DFT results

Within rev-vdW-DF2, rhombohedral TaSi₄C₃Ge₂ [R3m, #160] is found to have an average volume per atom of 14 A^3/atom.

Within PBE, tetragonal AgY₂Ge₂ [P4/mbm, #127] (ε_biax = +1% in the (100) plane) is found to have an average volume per atom of 22 A^3/atom.